First-principles data

Q: What does PBEsol+DMFT give for double perovskite RuLa2LiO6 (under biaxial strain of +2.4% in the (001) plane)?
A: The largest lasting moment of a d shell in the paramagnet is 2.343 μB and the largest instantaneous moment of a d shell is 2.662 μB.

Task: estimate the WC result for InAuSr (Pnma) (under biaxial strain of +1.5% in the (001) plane).
Answer: density of states within about 0.4 eV of the Fermi level 0.510 states/eV per atom

Q: What does r2SCAN give for MoTiZrO6 (Cm)?
A: The largest spin moment on one atom is 1.610 μB.

Task: estimate the r²SCAN+D3(BJ) result for HfTiZr2Se8 (C2).
Answer: volume 24.5 Å³ per atom